Calculated properties

YSi₃ (yttrium silicide) (I4/mmm, #139), point defect Teᵢ
functional: DFT (r2SCAN)
volume that one added Te atom takes up: 44.8 Å³
change of the cell's net moment with one Te atom added: 0.00 μB